formula & system & method & mean length of its Si-Si bonds to the surface before the kick [Å] & intragroup Si-Br bond length before the kick [Å] & total Bader charge of the group before recoil [e] \\
\hline
Si(100)-(2×1) with Br-saturated dimers (1 Br on each dimer Si) & recoil ejection of SiBr from the surface, outward momentum normal to the surface imparted to the entire SiBr moiety, attached via 3 Si–Si bonds with its Si lying 2.10 Å beneath the topmost atom, 1.18 nm² simulation cell, 0 K & DFT-r2SCAN & 2.37 & 2.22 & -0.06 \\